DFT results

MACE-MPA-0 (machine-learned potential) gives CuTlTe2 in P-4m2 a single-crystal elastic constant C44 of 11.33 GPa, a Poisson's ratio νH in the Hill approximation of 0.371, a polycrystalline longitudinal sound velocity of 2.763 km s⁻¹, a polycrystalline transverse sound velocity of 1.252 km s⁻¹ and an elastic-constant Debye temperature TD of 131.7 K.
DFT (PBEsol) predicts that Rh2CuGe in Fm-3m has a single-crystal elastic constant C44 of 92.41 GPa, a Poisson's ratio νH in the Hill approximation of 0.350, a polycrystalline longitudinal sound velocity of 5.497 km s⁻¹, a polycrystalline transverse sound velocity of 2.643 km s⁻¹ and an elastic-constant Debye temperature TD of 376.0 K.
PET-MAD-S 1.6+D3(BJ) (machine-learned potential) predicts that AlB4N5 in I-4m2 has a single-crystal elastic constant C44 of 304.8 GPa, a Poisson's ratio νH in the Hill approximation of 0.164, an empirically predicted hardness HV of 41.93 GPa, a polycrystalline longitudinal sound velocity of 14.02 km s⁻¹, a polycrystalline transverse sound velocity of 8.888 km s⁻¹ and an elastic-constant Debye temperature TD of 1549 K.
PET-OMat-S (machine-learned potential) gives MgZnSi in P63/mmc a single-crystal elastic constant C44 of 23.76 GPa, a Poisson's ratio νH in the Hill approximation of 0.264, a polycrystalline longitudinal sound velocity of 5.474 km s⁻¹, a polycrystalline transverse sound velocity of 3.098 km s⁻¹ and an elastic-constant Debye temperature TD of 391.7 K.
SevenNet-l3i5 (machine-learned potential) predicts that ZnHg4S2Se3 in I-4m2 has a single-crystal elastic constant C44 of 19.92 GPa, a Poisson's ratio νH in the Hill approximation of 0.364, a polycrystalline longitudinal sound velocity of 3.089 km s⁻¹, a polycrystalline transverse sound velocity of 1.429 km s⁻¹ and an elastic-constant Debye temperature TD of 158.5 K.
MACE-MPA-0 (machine-learned potential) gives TiWMn4 in P-3m1 a single-crystal elastic constant C44 of 60.11 GPa, a Poisson's ratio νH in the Hill approximation of 0.350, a polycrystalline longitudinal sound velocity of 5.367 km s⁻¹, a polycrystalline transverse sound velocity of 2.577 km s⁻¹ and an elastic-constant Debye temperature TD of 371.4 K.
PET-MAD-S 1.6 (machine-learned potential) predicts that Ca3MgC4N8 in R-3m has a single-crystal elastic constant C44 of 13.66 GPa and a Poisson's ratio νH in the Hill approximation of 0.337.
N12 gives In2Ga2PSb3 in P-4m2 a single-crystal elastic constant C44 of 37.02 GPa, a Poisson's ratio νH in the Hill approximation of 0.260, an empirically predicted hardness HV of 4.406 GPa, a polycrystalline longitudinal sound velocity of 4.058 km s⁻¹, a polycrystalline transverse sound velocity of 2.312 km s⁻¹ and an elastic-constant Debye temperature TD of 248.7 K.
MACE-MPA-0 (machine-learned potential) gives Nb6FeSb2 in P-62m (on the lattice of Zr6FeSb2) a single-crystal elastic constant C44 of 40.50 GPa, a Poisson's ratio νH in the Hill approximation of 0.357, a polycrystalline longitudinal sound velocity of 3.461 km s⁻¹, a polycrystalline transverse sound velocity of 1.630 km s⁻¹ and an elastic-constant Debye temperature TD of 197.2 K.
MACE-MPA-0 (machine-learned potential) predicts that GdSb2O4Cl in P4/mmm has a single-crystal elastic constant C44 of 15.20 GPa, a Poisson's ratio νH in the Hill approximation of 0.309, a polycrystalline longitudinal sound velocity of 4.429 km s⁻¹, a polycrystalline transverse sound velocity of 2.328 km s⁻¹ and an elastic-constant Debye temperature TD of 307.1 K.
MACE-MPA-0 (machine-learned potential) predicts that GaMnIr2 in P4/mmm has a single-crystal elastic constant C44 of 133.1 GPa, a Poisson's ratio νH in the Hill approximation of 0.367, a polycrystalline longitudinal sound velocity of 4.732 km s⁻¹, a polycrystalline transverse sound velocity of 2.171 km s⁻¹ and an elastic-constant Debye temperature TD of 301.3 K.
PET-OMat-S (machine-learned potential) gives MnCo3Pd2Ni2 in P-4m2 a single-crystal elastic constant C44 of 103.2 GPa, a Poisson's ratio νH in the Hill approximation of 0.309, a polycrystalline longitudinal sound velocity of 5.158 km s⁻¹, a polycrystalline transverse sound velocity of 2.710 km s⁻¹ and an elastic-constant Debye temperature TD of 390.1 K.
SevenNet-l3i5 (machine-learned potential) predicts that Al2AsSb in R3m has a single-crystal elastic constant C44 of 20.95 GPa, a Poisson's ratio νH in the Hill approximation of 0.318, an empirically predicted hardness HV of 3.490 GPa, a polycrystalline longitudinal sound velocity of 4.738 km s⁻¹, a polycrystalline transverse sound velocity of 2.446 km s⁻¹ and an elastic-constant Debye temperature TD of 272.0 K.
MACE-MPA-0 (machine-learned potential) gives Tl2O6BrCl in R3m a single-crystal elastic constant C44 of 6.24 GPa, a Poisson's ratio νH in the Hill approximation of 0.322, a polycrystalline longitudinal sound velocity of 2.302 km s⁻¹, a polycrystalline transverse sound velocity of 1.180 km s⁻¹ and an elastic-constant Debye temperature TD of 144.9 K.
PET-OMat-S (machine-learned potential) gives MoCo3Si4 in R3 a single-crystal elastic constant C44 of 90.40 GPa, a Poisson's ratio νH in the Hill approximation of 0.296, a polycrystalline longitudinal sound velocity of 6.744 km s⁻¹, a polycrystalline transverse sound velocity of 3.631 km s⁻¹ and an elastic-constant Debye temperature TD of 525.8 K.
PET-MAD-S 1.6 (machine-learned potential) predicts that Na2TiF6 (disodium hexafluorotitanate) in P-31m has a single-crystal elastic constant C44 of 38.56 GPa, a Poisson's ratio νH in the Hill approximation of 0.281, a polycrystalline longitudinal sound velocity of 5.292 km s⁻¹, a polycrystalline transverse sound velocity of 2.923 km s⁻¹ and an elastic-constant Debye temperature TD of 415.8 K.
MACE-MPA-0 (machine-learned potential) predicts that CdHgZnTe3 in P3m1 has a single-crystal elastic constant C44 of 12.36 GPa, a Poisson's ratio νH in the Hill approximation of 0.328, a polycrystalline longitudinal sound velocity of 3.046 km s⁻¹, a polycrystalline transverse sound velocity of 1.540 km s⁻¹ and an elastic-constant Debye temperature TD of 158.0 K.
MACE-MPA-0 (machine-learned potential) gives Li2Ta2SeTe3 in P3m1 a single-crystal elastic constant C44 of 34.02 GPa, a Poisson's ratio νH in the Hill approximation of 0.239, a polycrystalline longitudinal sound velocity of 3.573 km s⁻¹, a polycrystalline transverse sound velocity of 2.093 km s⁻¹ and an elastic-constant Debye temperature TD of 248.6 K.
PET-OMat-S (machine-learned potential) predicts that PdCo3GeSi3 in R3 has a single-crystal elastic constant C44 of 70.10 GPa, a Poisson's ratio νH in the Hill approximation of 0.325, a polycrystalline longitudinal sound velocity of 6.069 km s⁻¹, a polycrystalline transverse sound velocity of 3.090 km s⁻¹ and an elastic-constant Debye temperature TD of 449.0 K.
SevenNet-l3i5 (machine-learned potential) predicts that Ba3InO4F in I4/mcm has a single-crystal elastic constant C44 of 16.20 GPa, a Poisson's ratio νH in the Hill approximation of 0.345, a polycrystalline longitudinal sound velocity of 4.084 km s⁻¹, a polycrystalline transverse sound velocity of 1.986 km s⁻¹ and an elastic-constant Debye temperature TD of 248.9 K.
rVV10 predicts that Fe3SnSe2 in P63/mmc has a single-crystal elastic constant C44 of 12.32 GPa and a Poisson's ratio νH in the Hill approximation of 0.332.
MACE-MPA-0 (machine-learned potential) predicts that KFeAlH6 in P312 has a single-crystal elastic constant C44 of 15.07 GPa, a Poisson's ratio νH in the Hill approximation of 0.285, a polycrystalline longitudinal sound velocity of 6.292 km s⁻¹, a polycrystalline transverse sound velocity of 3.448 km s⁻¹ and an elastic-constant Debye temperature TD of 524.9 K.
PET-MAD-S 1.6 (machine-learned potential) gives CuGa2PSe2 in I-4m2 a single-crystal elastic constant C44 of 44.42 GPa, a Poisson's ratio νH in the Hill approximation of 0.287, a polycrystalline longitudinal sound velocity of 4.717 km s⁻¹, a polycrystalline transverse sound velocity of 2.577 km s⁻¹ and an elastic-constant Debye temperature TD of 308.6 K.
PET-OMAD-S (machine-learned potential) predicts that LaNa3Se3 in R-3 has a single-crystal elastic constant C44 of 14.39 GPa, a Poisson's ratio νH in the Hill approximation of 0.331, a polycrystalline longitudinal sound velocity of 3.479 km s⁻¹, a polycrystalline transverse sound velocity of 1.747 km s⁻¹ and an elastic-constant Debye temperature TD of 190.4 K.
PET-MAD-S 1.6 (machine-learned potential) gives MgTiF6 (magnesium fluorotitanate) in P-31c a single-crystal elastic constant C44 of 52.52 GPa, a Poisson's ratio νH in the Hill approximation of 0.100, a polycrystalline longitudinal sound velocity of 5.167 km s⁻¹, a polycrystalline transverse sound velocity of 3.445 km s⁻¹ and an elastic-constant Debye temperature TD of 488.1 K.
SevenNet-0 (machine-learned potential) predicts that InSc7N8 in R-3m has a single-crystal elastic constant C44 of 84.15 GPa, a Poisson's ratio νH in the Hill approximation of 0.275, a polycrystalline longitudinal sound velocity of 7.842 km s⁻¹, a polycrystalline transverse sound velocity of 4.371 km s⁻¹ and an elastic-constant Debye temperature TD of 639.4 K.
PET-OMat-S (machine-learned potential) gives AuCo5Sn6 in P-3m1 a single-crystal elastic constant C44 of 61.47 GPa, a Poisson's ratio νH in the Hill approximation of 0.332, a polycrystalline longitudinal sound velocity of 4.030 km s⁻¹, a polycrystalline transverse sound velocity of 2.022 km s⁻¹ and an elastic-constant Debye temperature TD of 256.5 K.
Stillinger-Weber (force field) gives HgCd2S2Te in P3m1 a single-crystal elastic constant C44 of 24.17 GPa, a Poisson's ratio νH in the Hill approximation of 0.294, a polycrystalline longitudinal sound velocity of 3.762 km s⁻¹, a polycrystalline transverse sound velocity of 2.031 km s⁻¹ and an elastic-constant Debye temperature TD of 223.5 K.
rev-vdW-DF2 gives TlAuSe in P4/nmm a single-crystal elastic constant C44 of 4.67 GPa and a Poisson's ratio νH in the Hill approximation of 0.404.
PET-MAD-S 1.6 (machine-learned potential) predicts that Nb10Ga7 in P-31m has a single-crystal elastic constant C44 of 64.42 GPa, a Poisson's ratio νH in the Hill approximation of 0.274, a polycrystalline longitudinal sound velocity of 5.534 km s⁻¹, a polycrystalline transverse sound velocity of 3.088 km s⁻¹ and an elastic-constant Debye temperature TD of 398.9 K.
MACE-MPA-0 (machine-learned potential) gives Rh4NiAuZn6 in I4/mmm a single-crystal elastic constant C44 of 81.51 GPa, a Poisson's ratio νH in the Hill approximation of 0.337, a polycrystalline longitudinal sound velocity of 4.600 km s⁻¹, a polycrystalline transverse sound velocity of 2.284 km s⁻¹ and an elastic-constant Debye temperature TD of 317.0 K.
MACE-MPA-0 (machine-learned potential) predicts that Ba2PtIrSb2 in P-6m2 has a single-crystal elastic constant C44 of 18.74 GPa, a Poisson's ratio νH in the Hill approximation of 0.357, a polycrystalline longitudinal sound velocity of 3.133 km s⁻¹, a polycrystalline transverse sound velocity of 1.478 km s⁻¹ and an elastic-constant Debye temperature TD of 158.8 K.